{"formula": "CaMg2As2O8", "sg": "P-3", "xc": "PBEsol", "ΔHf [eV atom⁻¹]": -2.13}
{"formula": "GePb₂S₈Si", "sg": "No. 12", "xc": "SCAN+rVV10", "remark": "doubtful: it includes the strain energy of another functional's geometry", "ΔHf [eV atom⁻¹]": -0.11}
{"formula": "Cd₃MgS₃Se", "sg": "No. 8", "xc": "r2SCAN+D3(BJ)", "remark": "doubtful: it includes the strain energy of another functional's geometry", "ΔHf [eV atom⁻¹]": -1.02}
{"formula": "F₆RbTc", "sg": "No. 225", "xc": "r²SCAN", "ΔHf [eV atom⁻¹]": -2.44}